Calculated properties

1. amorphous SiO2 with 4.1 OH per nm², band of the rock of CH3 bonded to C (mixed with the O-C stretch of CH3 bonded to O; C-C stretch of CH2 bonded to C and Si; the higher in wavenumber of 2 such; one mode per cell) at the reacting site after the step O-H* + Si(nPr)(OMe)3 → O-Si(nPr)(OMe)2* + MeOH, 1.5 nm² cell: r2SCAN+rVV10 (remark: not checked against measurements; one small patch, and a learned potential made the glass; the product may have lower forms) IR band intensity per simulation cell (electric field along the surface normal) 0.0 km/mol
2. H/Si(110) (H-capped everywhere but the reacting site), band of the bend of SiH bonded to three Si (the higher in wavenumber of 2 such; one mode per cell) at the reacting site after the step Si2H5* → SiH* + SiH4(g) (at two bonded surface atoms (Si-Si2H5 and Si-H)), 1.3 nm² cell: r2SCAN+rVV10 (remark: not checked against measurements; this method's intensities are noisy on Si and Ge, and weak ones by twofold or more; the product may have lower forms) IR band intensity per simulation cell (electric field along the surface normal) 0.2 km/mol